First-principles data

scalar-relativistic MP2 gives the Cs + Bi system (two neutral atoms in free space) (state: lowest found, energy reference: free atoms) (remark: not checked against measurements) an interatomic potential energy U(r) at r = 0.45 Å of 6736.0 eV, an interatomic potential energy U(r) at r = 0.5 Å of 4914.2 eV, an interatomic potential energy U(r) at r = 0.6 Å of 2746.6 eV, an interatomic potential energy U(r) at r = 0.7 Å of 1611.6 eV, an interatomic potential energy U(r) at r = 0.8 Å of 1000.9 eV and an interatomic potential energy U(r) at r = 0.9 Å of 636.1 eV.
scalar-relativistic Hartree-Fock predicts that the Cl + Sn system (two neutral atoms in free space) (state: lowest found, energy reference: free atoms) (remark: not checked against measurements) has an interatomic potential energy U(r) at r = 1.2 Å of 64.34 eV, an interatomic potential energy U(r) at r = 1.3 Å of 43.37 eV, an interatomic potential energy U(r) at r = 1.4 Å of 28.52 eV, an interatomic potential energy U(r) at r = 1.5 Å of 18.06 eV, an interatomic potential energy U(r) at r = 1.6 Å of 10.80 eV and an interatomic potential energy U(r) at r = 1.8 Å of 2.511 eV.
scalar-relativistic MP2 gives the Br + W system (two neutral atoms in free space) (state: lowest found, energy reference: free atoms) (remark: not checked against measurements) an interatomic potential energy U(r) at r = 0.6 Å of 1599.0 eV, an interatomic potential energy U(r) at r = 0.7 Å of 891.2 eV, an interatomic potential energy U(r) at r = 0.8 Å of 530.1 eV, an interatomic potential energy U(r) at r = 0.9 Å of 327.8 eV and an interatomic potential energy U(r) at r = 1 Å of 206.7 eV.
scalar-relativistic ωB97M-V gives the Fe + Hg system (two neutral atoms in free space) (state: lowest found, energy reference: free atoms) (remark: not checked against measurements) an interatomic potential energy U(r) at r = 2.4 Å of 0.538 eV and an interatomic potential energy U(r) at r = 2.6 Å of 0.213 eV.
scalar-relativistic CCSD(T) predicts that the Cr + Tc system (two neutral atoms in free space) (state: lowest found, energy reference: free atoms) (remark: not checked against measurements) has an interatomic potential energy U(r) at r = 1.3 Å of 15.83 eV and an interatomic potential energy U(r) at r = 1.8 Å of -1.274 eV.
scalar-relativistic MP2 predicts that the As + Hf system (two neutral atoms in free space) (state: lowest found, energy reference: free atoms) (remark: not checked against measurements; lacks spin-orbit coupling, which matters here) has an interatomic potential energy U(r) at r = 1 Å of 181.3 eV, an interatomic potential energy U(r) at r = 1.1 Å of 114.4 eV, an interatomic potential energy U(r) at r = 1.2 Å of 72.82 eV, an interatomic potential energy U(r) at r = 1.4 Å of 30.01 eV, an interatomic potential energy U(r) at r = 1.5 Å of 18.43 eV and an interatomic potential energy U(r) at r = 1.6 Å of 10.55 eV.
scalar-relativistic Hartree-Fock gives an isolated pair of neutral F and Cs atoms (lowest electronic state found, relative to the separate atoms) (remark: not checked against measurements) an interatomic potential energy U(r) at r = 1.1 Å of 48.97 eV, an interatomic potential energy U(r) at r = 1.2 Å of 29.84 eV, an interatomic potential energy U(r) at r = 1.3 Å of 18.22 eV, an interatomic potential energy U(r) at r = 1.4 Å of 11.00 eV, an interatomic potential energy U(r) at r = 1.5 Å of 6.338 eV and an interatomic potential energy U(r) at r = 1.6 Å of 3.194 eV.
scalar-relativistic MP2 predicts that an isolated pair of neutral Ca and Tl atoms (lowest electronic state found, relative to the separate atoms) (remark: not checked against measurements; lacks spin-orbit coupling, which matters here) has an interatomic potential energy U(r) at r = 1 Å of 182.9 eV, an interatomic potential energy U(r) at r = 1.1 Å of 122.4 eV, an interatomic potential energy U(r) at r = 1.2 Å of 83.48 eV, an interatomic potential energy U(r) at r = 1.3 Å of 57.80 eV, an interatomic potential energy U(r) at r = 1.4 Å of 40.43 eV and an interatomic potential energy U(r) at r = 1.5 Å of 28.46 eV.
scalar-relativistic ωB97M-V gives the Si + I system (two neutral atoms in free space) (state: lowest found, energy reference: free atoms) (remark: not checked against measurements) an interatomic potential energy U(r) at r = 1.2 Å of 63.34 eV, an interatomic potential energy U(r) at r = 1.3 Å of 43.46 eV, an interatomic potential energy U(r) at r = 1.4 Å of 29.10 eV, an interatomic potential energy U(r) at r = 1.5 Å of 18.75 eV, an interatomic potential energy U(r) at r = 1.6 Å of 11.40 eV and an interatomic potential energy U(r) at r = 1.8 Å of 2.747 eV.
scalar-relativistic PBE0 predicts that the As + Mo system (two neutral atoms in free space) (state: lowest found, energy reference: free atoms) (remark: not checked against measurements) has an interatomic potential energy U(r) at r = 0.3 Å of 8739.8 eV, an interatomic potential energy U(r) at r = 0.35 Å of 5862.6 eV, an interatomic potential energy U(r) at r = 0.4 Å of 4062.6 eV, an interatomic potential energy U(r) at r = 0.45 Å of 2933.7 eV, an interatomic potential energy U(r) at r = 0.5 Å of 2149.7 eV and an interatomic potential energy U(r) at r = 0.6 Å of 1132.4 eV.
scalar-relativistic LDA predicts that the Sr + Rh system (two neutral atoms in free space) (state: lowest found, energy reference: free atoms) (remark: not checked against measurements) has an interatomic potential energy U(r) at r = 0.3 Å of 10255.1 eV, an interatomic potential energy U(r) at r = 0.35 Å of 6942.1 eV, an interatomic potential energy U(r) at r = 0.4 Å of 4935.3 eV, an interatomic potential energy U(r) at r = 0.45 Å of 3469.9 eV, an interatomic potential energy U(r) at r = 0.5 Å of 2489.0 eV and an interatomic potential energy U(r) at r = 0.6 Å of 1391.9 eV.
scalar-relativistic ωB97M-V gives the C + Ar system (two neutral atoms in free space) (state: lowest found, energy reference: free atoms) (remark: not checked against measurements) an interatomic potential energy U(r) at r = 2.4 Å of 0.046 eV.